First-principles data

r2SCAN run on hexagonal aluminum nitride AlN (P6_3mc), B4 structure, stretched in the [2-1-10] direction, other stresses relaxed to a constant 2 GPa hydrostatic tension, stress and strain as increments from the hydrostatic state finished: ρv² of the slowest elastic wave at 17.5% elongation = 18.9 GPa
r2SCAN run on tetragonal tungsten silicide WSi2 (I4/mmm), C11b phase, tensile loading in the [001] direction with the other stresses relaxed, hydrostatic pressure fixed at 4 GPa, stress and strain measured from the hydrostatically loaded state finished: ρv² of the slowest elastic wave at 5% elongation = 167.4 GPa, ρv² of the slowest elastic wave at 7.5% elongation = 138.8 GPa
r2SCAN run on cubic C (Fd-3m), isotropic in-plane tensile strain, (100) orientation, out-of-plane lattice spacing optimized finished: ρv² of the softest acoustic branch as q → 0 (ε_biaxial = 20%) = 86.4 GPa
r2SCAN run on cubic Cu (Fm-3m), under (001)[110] shear, all other stress components relaxed (remark: past the first instability in r2SCAN) finished: effective elastic constant of the slowest sound wave at shear strain γ = 17.5% = -9.3 GPa
r2SCAN run on cubic intermetallic RuAl (Pm-3m), uniaxial strain εzz, z ⊥ (111), εxx = εyy = εxy = 0 (remark: run without spin, though a magnetic state lies lower at the highest stress; past the first instability in r2SCAN) finished: ρv² of the slowest elastic wave at 18% elongation = 12.7 GPa
r2SCAN run on cubic BN (F-43m), stretched along [110], otherwise unconstrained (remark: past the first instability in r2SCAN) finished: ρv² of the slowest elastic wave at 15% elongation = -19.3 GPa, ρv² of the slowest elastic wave at 17.5% elongation = -365.7 GPa